First-principles data

YRu2Ge2 (I4/mmm) was studied in r²SCAN, where its K0 equals 147 GPa.
K3NaIr8Zn4Ge8 (P4mm) was studied in r2SCAN+rVV10, where its net magnetization equals 0.00 μB/atom.
The (0001) surface of CoNi2 (R-3m) (slab: large) was studied in the study of adsorption in BEEF-vdW (on RPBE's structures), where its σ_BEEF-vdW(ΔE_ads(O)) equals 0.19 eV.
Within r²SCAN, Zn7HfTaO4N5 (Cc) is found to have a shear modulus G of 48 GPa and an E of 129 GPa.
Ti5Os8Sn3(110) surface (Pm-3m) was studied in r2SCAN+rVV10 (remark: may be polar), where its surface energy γ equals 2.87 J/m^2.
K3HgInTeS3 (P21/c) was studied in r²SCAN, where its enthalpy of formation equals -1.03 eV atom⁻¹.
Within r²SCAN, interstitial H in Ni3InGa2 (P6/mmm) is found to have a ΔM_tot of the cell on adding one H atom of 0.00 μ_B.
TaTe2I2(021) surface (C2/m) was studied in r2SCAN+rVV10, where its surface energy γ equals 0.17 J/m^2.
Within r²SCAN, LuNi (Cmcm) is found to have a K0 of 93 GPa.
Within HSE06, boron nitride (P3m1) is found to have a theoretical bandgap of 6.01 eV. In the lab, BN (phase not stated) shows a band gap of 5.9 eV (298 K).
Within r²SCAN, Sc6Ti20WC26 (Fm-3m) is found to have a density of 5.00 g/cm^3, an energy relative to competing phases of 40 meV per atom, a cohesion energy of 6.96 eV atom⁻¹ and a density of states at the Fermi energy of 0.12 per eV per atom.
SrAu2BiSb (P2_1/m) was studied in r2SCAN+rVV10, where its volume equals 26.3 Å³/atom.
InHf2N3 (P-3m1) was studied in r²SCAN, where its theoretical bandgap equals 0.55 eV.
germanium(IV) nitride (I-43d) was studied in r²SCAN, where its theoretical bandgap equals 2.40 eV.
Within r²SCAN, Cu13Be3Ge2 (P-6m2) is found to have a net magnetization of 0.00 μB/atom.
Within r²SCAN, LiHgAl3Si3O12 (P-1) is found to have a density of 4.47 g/cm^3, an energy relative to competing phases of 41 meV per atom and a cohesion energy of 5.85 eV atom⁻¹.